the hexagonal boron nitride (0001)/magnesium telluride (10-10) interface was studied in r2SCAN+rVV10, where its work of separation equals 0.284 J/m², its shortest distance across equals 2.52 Å and its interface dipole equals -1.16 eV. Within r2SCAN+rVV10, the hafnium(10-11)/Hf5Te4(110) interface is found to have a work of separation of 2.07 J/m², a shortest distance across of 2.75 Å and a contact potential of 0.658 eV. the potassium chloride (100)/potassium tetrachloroplatinate (001) interface was studied in r2SCAN+rVV10, where its work of separation equals 0.213 J/m², its shortest distance across equals 3.03 Å and its interface dipole equals 1.23 eV. the zinc antimonate (100)/cubic gallium nitride (110) interface was studied in r2SCAN+rVV10, where its work of separation equals 3.62 J/m², its shortest distance across equals 1.83 Å and its interface dipole equals 1.49 eV.